DFT results

## MgTiNi2H6 (Amm2)
r2SCAN results
energy of antiparallel relative to parallel spins with identical cell and atomic positions: 2.5 meV per magnetic atom
change in ferromagnetic stabilization energy per 1% increase in volume: -0.02 meV per magnetic atom
FM/AFM ratio of local magnetic moment magnitudes: 0.91
relative volume difference between parallel and antiparallel spin alignments (parallel minus antiparallel): -0.01 %

## VBr2 (R-3m)
r²SCAN+rVV10 results
energy of antiparallel relative to parallel spins with identical cell and atomic positions: -51.8 meV per magnetic atom
change in ferromagnetic stabilization energy per 1% increase in volume: 2.36 meV per magnetic atom
relative volume difference between parallel and antiparallel spin alignments (parallel minus antiparallel): 2.19 %
FM/AFM ratio of local magnetic moment magnitudes: 1.02
percentage loss of antiferromagnetic stabilisation energy (vs FM) under 1% tensile volumetric strain: 4.6 %
energy difference E_FM − E_AFM at the same geometry: 52 meV per magnetic atom

## rhombohedral lanthanum nickel manganite (R-3, #148)
r²SCAN+U results
energy of antiparallel relative to parallel spins with identical cell and atomic positions: 35.1 meV per magnetic atom
change in ferromagnetic stabilization energy per 1% increase in volume: -0.64 meV per magnetic atom
relative volume difference between parallel and antiparallel spin alignments (parallel minus antiparallel): -0.10 %
FM/AFM ratio of local magnetic moment magnitudes: 1.02

## MgVO3 (Cmcm)
r²SCAN+U results
energy of antiparallel relative to parallel spins with identical cell and atomic positions: -0.4 meV per magnetic atom
change in ferromagnetic stabilization energy per 1% increase in volume: 0.03 meV per magnetic atom
FM/AFM ratio of local magnetic moment magnitudes: 1.00
relative volume difference between parallel and antiparallel spin alignments (parallel minus antiparallel): 0.01 %

## MgMn2Ni3Si3 (Pnma, #62)
r2SCAN results
energy of antiparallel relative to parallel spins with identical cell and atomic positions: 18.2 meV per magnetic atom
change in ferromagnetic stabilization energy per 1% increase in volume: -7.15 meV per magnetic atom
relative volume difference between parallel and antiparallel spin alignments (parallel minus antiparallel): -1.71 %
FM/AFM ratio of local magnetic moment magnitudes: 0.95

## titanium oxybromide (Pmmn, #59)
r2SCAN results
energy of antiparallel relative to parallel spins with identical cell and atomic positions: -20.4 meV per magnetic atom
change in ferromagnetic stabilization energy per 1% increase in volume: 0.46 meV per magnetic atom
FM/AFM ratio of local magnetic moment magnitudes: 1.04
magnitude of the shift in the ferromagnetic stabilization energy relative to antiparallel order for a 1% larger cell volume: 0.46 meV per magnetic atom
unsigned relative volume change to equalize the energies of the two spin orders: 25.2 %

## MnRuSn4 (I422, #97)
r2SCAN results
energy of antiparallel relative to parallel spins with identical cell and atomic positions: -8.4 meV per magnetic atom
change in ferromagnetic stabilization energy per 1% increase in volume: -3.02 meV per magnetic atom
FM/AFM ratio of local magnetic moment magnitudes: 0.94
relative volume difference between parallel and antiparallel spin alignments (parallel minus antiparallel): -0.42 %

## hexagonal CsNiF3 (P63/mmc)
r²SCAN+U results
energy of antiparallel relative to parallel spins with identical cell and atomic positions: 0.0 meV per magnetic atom
change in ferromagnetic stabilization energy per 1% increase in volume: 0.00 meV per magnetic atom
FM/AFM ratio of local magnetic moment magnitudes: 1.00
relative volume difference between parallel and antiparallel spin alignments (parallel minus antiparallel): 0.00 %
magnitude of the shift in the ferromagnetic stabilization energy relative to antiparallel order for a 1% larger cell volume: 0.00 meV per magnetic atom
unsigned relative volume change to equalize the energies of the two spin orders: 11.7 %

## cuprous chromite (R-3m, #166)
r2SCAN results
energy of antiparallel relative to parallel spins with identical cell and atomic positions: -26.5 meV per magnetic atom
change in ferromagnetic stabilization energy per 1% increase in volume: 5.28 meV per magnetic atom
relative volume difference between parallel and antiparallel spin alignments (parallel minus antiparallel): 1.11 %
FM/AFM ratio of local magnetic moment magnitudes: 1.02
magnitude of the shift in the ferromagnetic stabilization energy relative to antiparallel order for a 1% larger cell volume: 5.28 meV per magnetic atom
unsigned relative volume change to equalize the energies of the two spin orders: 3.2 %

## Rb4ZnFe2GeS8 (P2)
r2SCAN results
energy of antiparallel relative to parallel spins with identical cell and atomic positions: -608.8 meV per magnetic atom
change in ferromagnetic stabilization energy per 1% increase in volume: 7.73 meV per magnetic atom
relative volume difference between parallel and antiparallel spin alignments (parallel minus antiparallel): 3.02 %
FM/AFM ratio of local magnetic moment magnitudes: 1.08

## CrBrCl (Pmn2_1, #31)
r²SCAN+rVV10 results
energy of antiparallel relative to parallel spins with identical cell and atomic positions: -4.4 meV per magnetic atom
relative volume difference between parallel and antiparallel spin alignments (parallel minus antiparallel): 0.56 %
unsigned relative volume change to equalize the energies of the two spin orders: 1.7 %

## NiPdPt2O6 (Cmmm, #65)
r²SCAN+U results
energy of antiparallel relative to parallel spins with identical cell and atomic positions: -4.1 meV per magnetic atom
change in ferromagnetic stabilization energy per 1% increase in volume: -0.01 meV per magnetic atom
FM/AFM ratio of local magnetic moment magnitudes: 1.01
relative volume difference between parallel and antiparallel spin alignments (parallel minus antiparallel): 0.00 %

## Li11Co7Mn2O20 (P-1, #2)
r²SCAN+U results
energy of antiparallel relative to parallel spins with identical cell and atomic positions: -2.4 meV per magnetic atom
change in ferromagnetic stabilization energy per 1% increase in volume: -0.05 meV per magnetic atom
relative volume difference between parallel and antiparallel spin alignments (parallel minus antiparallel): 0.00 %
FM/AFM ratio of local magnetic moment magnitudes: 1.00

## Rb2NiF5 (P4/mmm, #123)
r²SCAN+U results
energy of antiparallel relative to parallel spins with identical cell and atomic positions: -74.7 meV per magnetic atom
change in ferromagnetic stabilization energy per 1% increase in volume: 0.46 meV per magnetic atom
relative volume difference between parallel and antiparallel spin alignments (parallel minus antiparallel): 0.20 %
FM/AFM ratio of local magnetic moment magnitudes: 1.05
percentage loss of antiferromagnetic stabilisation energy (vs FM) under 1% tensile volumetric strain: 0.6 %
energy difference E_FM − E_AFM at the same geometry: 75 meV per magnetic atom

## cobalt trifluoride (C2/c, #15)
r²SCAN+U results
energy of antiparallel relative to parallel spins with identical cell and atomic positions: -139.9 meV per magnetic atom
change in ferromagnetic stabilization energy per 1% increase in volume: -2.91 meV per magnetic atom
relative volume difference between parallel and antiparallel spin alignments (parallel minus antiparallel): -3.17 %
FM/AFM ratio of local magnetic moment magnitudes: 1.02

## GdAuSn (P6_3mc, #186)
r2SCAN results
energy of antiparallel relative to parallel spins with identical cell and atomic positions: -15.3 meV per magnetic atom
change in ferromagnetic stabilization energy per 1% increase in volume: 0.13 meV per magnetic atom
relative volume difference between parallel and antiparallel spin alignments (parallel minus antiparallel): 0.04 %
FM/AFM ratio of local magnetic moment magnitudes: 1.00

## Zr2FeAl3 (R-3m, #166)
r2SCAN results
energy of antiparallel relative to parallel spins with identical cell and atomic positions: 28.3 meV per magnetic atom
change in ferromagnetic stabilization energy per 1% increase in volume: -0.34 meV per magnetic atom
relative volume difference between parallel and antiparallel spin alignments (parallel minus antiparallel): -0.04 %
FM/AFM ratio of local magnetic moment magnitudes: 1.11

## ScMn2P2 (I4/mmm)
r2SCAN results
energy of antiparallel relative to parallel spins with identical cell and atomic positions: 110.9 meV per magnetic atom
change in ferromagnetic stabilization energy per 1% increase in volume: -4.87 meV per magnetic atom
relative volume difference between parallel and antiparallel spin alignments (parallel minus antiparallel): -1.59 %
FM/AFM ratio of local magnetic moment magnitudes: 0.94

## Fe2Co2Zn (R-3m, #166)
r2SCAN results
energy of antiparallel relative to parallel spins with identical cell and atomic positions: 169.1 meV per magnetic atom
change in ferromagnetic stabilization energy per 1% increase in volume: -1.03 meV per magnetic atom
relative volume difference between parallel and antiparallel spin alignments (parallel minus antiparallel): -0.67 %
FM/AFM ratio of local magnetic moment magnitudes: 1.02

## Sr3CoPdO5 (C2/c, #15)
r²SCAN+U results
energy of antiparallel relative to parallel spins with identical cell and atomic positions: -24.1 meV per magnetic atom
change in ferromagnetic stabilization energy per 1% increase in volume: 0.33 meV per magnetic atom
relative volume difference between parallel and antiparallel spin alignments (parallel minus antiparallel): 0.03 %
FM/AFM ratio of local magnetic moment magnitudes: 1.03

## cesium nickel chloride (P6_3/mmc, #194)
r²SCAN+U results
energy of antiparallel relative to parallel spins with identical cell and atomic positions: -2.6 meV per magnetic atom
change in ferromagnetic stabilization energy per 1% increase in volume: 0.33 meV per magnetic atom
relative volume difference between parallel and antiparallel spin alignments (parallel minus antiparallel): 0.21 %
FM/AFM ratio of local magnetic moment magnitudes: 1.00
magnitude of the shift in the ferromagnetic stabilization energy relative to antiparallel order for a 1% larger cell volume: 0.33 meV per magnetic atom
unsigned relative volume change to equalize the energies of the two spin orders: 8.1 %

## Li2CrCl4 (C2/m, #12)
r²SCAN+U results
energy of antiparallel relative to parallel spins with identical cell and atomic positions: -7.7 meV per magnetic atom
change in ferromagnetic stabilization energy per 1% increase in volume: 0.45 meV per magnetic atom
FM/AFM ratio of local magnetic moment magnitudes: 1.00
relative volume difference between parallel and antiparallel spin alignments (parallel minus antiparallel): 0.22 %

## Fe8Sb (R-3)
r2SCAN results
energy of antiparallel relative to parallel spins with identical cell and atomic positions: 266.3 meV per magnetic atom
change in ferromagnetic stabilization energy per 1% increase in volume: 0.95 meV per magnetic atom
relative volume difference between parallel and antiparallel spin alignments (parallel minus antiparallel): 0.69 %
FM/AFM ratio of local magnetic moment magnitudes: 1.07

## Ra2MnSiO6 (P2_1, #4)
r²SCAN+U results
energy of antiparallel relative to parallel spins with identical cell and atomic positions: -116.2 meV per magnetic atom
change in ferromagnetic stabilization energy per 1% increase in volume: 3.15 meV per magnetic atom
relative volume difference between parallel and antiparallel spin alignments (parallel minus antiparallel): 0.46 %
FM/AFM ratio of local magnetic moment magnitudes: 1.02

## MnFeF6 (I4/mmm)
r²SCAN+U results
energy of antiparallel relative to parallel spins with identical cell and atomic positions: -53.5 meV per magnetic atom
change in ferromagnetic stabilization energy per 1% increase in volume: 2.26 meV per magnetic atom
relative volume difference between parallel and antiparallel spin alignments (parallel minus antiparallel): 0.62 %
FM/AFM ratio of local magnetic moment magnitudes: 1.01
percentage loss of antiferromagnetic stabilisation energy (vs FM) under 1% tensile volumetric strain: 4.2 %
energy difference E_FM − E_AFM at the same geometry: 54 meV per magnetic atom

## CuVSe2 (I-42d)
r²SCAN+rVV10 results
energy of antiparallel relative to parallel spins with identical cell and atomic positions: 38.4 meV per magnetic atom
change in ferromagnetic stabilization energy per 1% increase in volume: -0.60 meV per magnetic atom
relative volume difference between parallel and antiparallel spin alignments (parallel minus antiparallel): -0.15 %
FM/AFM ratio of local magnetic moment magnitudes: 1.05

## Sc2CoGe2 (C2/m, #12)
r2SCAN results
energy of antiparallel relative to parallel spins with identical cell and atomic positions: -7.7 meV per magnetic atom
change in ferromagnetic stabilization energy per 1% increase in volume: -0.34 meV per magnetic atom
FM/AFM ratio of local magnetic moment magnitudes: 1.07
relative volume difference between parallel and antiparallel spin alignments (parallel minus antiparallel): -0.06 %

## NiTcF6 (Pn-3, #201)
r²SCAN+U results
energy of antiparallel relative to parallel spins with identical cell and atomic positions: -11.8 meV per magnetic atom
change in ferromagnetic stabilization energy per 1% increase in volume: 2.01 meV per magnetic atom
relative volume difference between parallel and antiparallel spin alignments (parallel minus antiparallel): 1.44 %
FM/AFM ratio of local magnetic moment magnitudes: 1.02
magnitude of the shift in the ferromagnetic stabilization energy relative to antiparallel order for a 1% larger cell volume: 2.01 meV per magnetic atom
unsigned relative volume change to equalize the energies of the two spin orders: 4.6 %

## lithium chromium titanate (P-4m2, #115)
r²SCAN+U results
energy of antiparallel relative to parallel spins with identical cell and atomic positions: -33.7 meV per magnetic atom
change in ferromagnetic stabilization energy per 1% increase in volume: 3.67 meV per magnetic atom
relative volume difference between parallel and antiparallel spin alignments (parallel minus antiparallel): 0.59 %
FM/AFM ratio of local magnetic moment magnitudes: 1.02
percentage loss of antiferromagnetic stabilisation energy (vs FM) under 1% tensile volumetric strain: 10.9 %
energy difference E_FM − E_AFM at the same geometry: 34 meV per magnetic atom

## ScTaCo4Sn2 (P4/mmm)
r2SCAN results
energy of antiparallel relative to parallel spins with identical cell and atomic positions: 119.6 meV per magnetic atom
change in ferromagnetic stabilization energy per 1% increase in volume: -2.43 meV per magnetic atom
relative volume difference between parallel and antiparallel spin alignments (parallel minus antiparallel): -0.79 %
FM/AFM ratio of local magnetic moment magnitudes: 0.99

## MgMn2Ni3Sb3 (Imm2, #44)
r2SCAN results
energy of antiparallel relative to parallel spins with identical cell and atomic positions: 37.0 meV per magnetic atom
change in ferromagnetic stabilization energy per 1% increase in volume: -0.31 meV per magnetic atom
relative volume difference between parallel and antiparallel spin alignments (parallel minus antiparallel): -0.06 %
FM/AFM ratio of local magnetic moment magnitudes: 0.98

## Tl2ZnNiF6 (P4/mmm)
r²SCAN+U results
energy of antiparallel relative to parallel spins with identical cell and atomic positions: -22.1 meV per magnetic atom
change in ferromagnetic stabilization energy per 1% increase in volume: 0.72 meV per magnetic atom
FM/AFM ratio of local magnetic moment magnitudes: 1.01
relative volume difference between parallel and antiparallel spin alignments (parallel minus antiparallel): 0.09 %
percentage loss of antiferromagnetic stabilisation energy (vs FM) under 1% tensile volumetric strain: 3.3 %
energy difference E_FM − E_AFM at the same geometry: 22 meV per magnetic atom